Calculated properties

Calculations on niobium trialuminide in I4/mmm (D022 structure, under a constant hydrostatic tension of 2 GPa, in tension along [001], other stresses relaxed, stress and strain counted from the hydrostatic state) with DFT-r2SCAN yield a minimum eigenvalue of the acoustic tensor at 12.5% tensile strain of 45.2 GPa and a minimum eigenvalue of the acoustic tensor at 15% tensile strain of 37.3 GPa.

With DFT-r2SCAN, we obtain for nickel monoaluminide in Pm-3m (in shear on (112) along [11-1], other stresses relaxed) a stiffness of the softest long-wavelength acoustic mode at a shear strain of 10.5% of 12.8 GPa.